| crystal | case | method | remark | result |
|---|---|---|---|---|
| Ag at the Σ19 (331)[1-10] symmetric tilt grain boundary in fcc Cu | substituting for Cu, 3.59 solute atoms per nm² | PBEsol + Landauer transport | the same calculation in r2SCAN missed its lab check on pure metals' clean boundaries; may not be converged | specific resistance added to the clean boundary's 0.054 fΩ m²; specific resistance 0.306 fΩ m²; mean electron reflection probability 26.2 %; Landauer conductance per area 0.8546 ×10¹⁵ S/m² |
| Ta-doped (21-31) twin boundary in hcp Ru | substituting for Ru, 3.21 solute atoms per nm² | r²SCAN + Landauer transport | this method missed its lab check on pure metals' clean boundaries; may not be converged | specific resistance added to the clean boundary's 0.12 fΩ m²; specific resistance 0.888 fΩ m²; mean electron reflection probability 57.3 %; Landauer conductance per area 0.6461 ×10¹⁵ S/m² |
| Ag substituting for Ti at the (011) twin boundary in C54 TiSi2 | 0.88 solute atoms per nm², with a the shortest axis and c the longest | PBEsol + Landauer transport | the same calculation in r2SCAN missed its lab check on pure metals' clean boundaries; may not be converged | specific resistance added to the clean boundary's 0.476 fΩ m²; specific resistance 1.26 fΩ m²; mean electron reflection probability 43.5 %; Landauer conductance per area 0.3455 ×10¹⁵ S/m² |
| substitutional Co (Ni site) at the (110) twin boundary of NiSi in the MnP structure | 1.47 solute atoms per nm² | PBEsol + Landauer transport | the same calculation in r2SCAN missed its lab check on pure metals' clean boundaries; the solute hardly binds there; the solute's site lies off the boundary plane; may not be converged | specific resistance added to the clean boundary's -0.010 fΩ m²; specific resistance 1.13 fΩ m²; mean electron reflection probability 41.2 %; Landauer conductance per area 0.3631 ×10¹⁵ S/m² |
| interstitial O at a high-Σ asymmetric grain boundary in bcc W (Σ75, (3 -4 0)/(2 -11 10), 52.2°) | site ranked 3 of 117 from the most stable by a learned potential, 0.66 solute atoms per nm² | PBEsol + Landauer transport | the same calculation in r2SCAN missed its lab check on pure metals' clean boundaries | specific resistance added to the clean boundary's 0.007 fΩ m²; specific resistance 1.48 fΩ m²; mean electron reflection probability (incident from the (3 -4 0) grain) 56.7 %; mean electron reflection probability (incident from the (2 -11 10) grain) 57.3 %; Landauer conductance per area 0.3840 ×10¹⁵ S/m² |
| Co solutes at the symmetric Σ11 (113)[1-10] tilt boundary in fcc Ir | substituting for Ir, 8.16 solute atoms per nm² | LDA + Landauer transport | the same calculation in r2SCAN missed its lab check on pure metals' clean boundaries; what a magnetic solute adds depends strongly on the functional; may not be converged | specific resistance added to the clean boundary's 0.109 fΩ m²; specific resistance 0.385 fΩ m²; mean electron reflection probability 44.2 %; Landauer conductance per area 1.147 ×10¹⁵ S/m² |
| bcc Mo Σ3(110) twist GB with F solute | interstitial, 2.37 solute atoms per nm² | PBEsol + Landauer transport | the same calculation in r2SCAN missed its lab check on pure metals' clean boundaries; may not be converged | specific resistance added to the clean boundary's 0.274 fΩ m²; specific resistance 1.01 fΩ m²; mean electron reflection probability 54.8 %; Landauer conductance per area 0.5405 ×10¹⁵ S/m² |
| asymmetric 52.2° Σ75 (3 -4 0)/(2 -11 10) grain boundary of CsCl-type NiAl with interstitial oxygen | site ranked 1 of 141 from the most stable by a learned potential, 0.81 solute atoms per nm² | PBEsol + Landauer transport | the same calculation in r2SCAN missed its lab check on pure metals' clean boundaries; may depend on the cell's size; may not be converged | specific resistance added to the clean boundary's 0.038 fΩ m²; specific resistance 0.726 fΩ m²; mean electron reflection probability (incident from the (3 -4 0) grain) 42.7 %; mean electron reflection probability (incident from the (2 -11 10) grain) 43.1 %; Landauer conductance per area 0.5905 ×10¹⁵ S/m² |
| Si substituting for Co at the Σ3 (112)[1-10] symmetric tilt grain boundary in fluorite CoSi2 | 0.96 solute atoms per nm² | PBEsol + Landauer transport | the same calculation in r2SCAN missed its lab check on pure metals' clean boundaries; may not be converged | specific resistance added to the clean boundary's -0.4 fΩ m²; specific resistance 1.20 fΩ m²; mean electron reflection probability 49.6 %; Landauer conductance per area 0.4119 ×10¹⁵ S/m² |
| O at the Σ3 (112)[1-10] symmetric tilt grain boundary in fcc Rh | interstitial, 2.83 solute atoms per nm² | PBEsol + Landauer transport | the same calculation in r2SCAN missed its lab check on pure metals' clean boundaries; the solute changed the boundary's structure; the functionals differ widely on the added resistance; may not be converged | specific resistance added to the clean boundary's 0.012 fΩ m²; specific resistance 0.397 fΩ m²; mean electron reflection probability 47.7 %; Landauer conductance per area 1.202 ×10¹⁵ S/m² |
| Ru substituting for Al at the asymmetric 35.4° grain boundary (1 -4 1)/(-11 -4 5) (Σ27) in CsCl-type RuAl | lowest arrangement found, 1.77 antisite atoms per nm² | LAK + Landauer transport | the same calculation in r2SCAN missed its lab check on pure metals' clean boundaries; includes any change in the boundary's own structure; without spin, though a magnetic state lies lower | specific resistance added to the clean boundary's 0.24 fΩ m² |
| substitutional Ti on the Mo site at the (112)[1-10] symmetric tilt grain boundary of C11b MoSi2 | 2.44 solute atoms per nm² | r²SCAN + Landauer transport | this method missed its lab check on pure metals' clean boundaries; may not be converged; sensitive to the cell, as the crystal has few channels | specific resistance added to the clean boundary's 12.2 fΩ m²; specific resistance 27.0 fΩ m²; mean electron reflection probability 77.8 %; Landauer conductance per area 0.02882 ×10¹⁵ S/m² |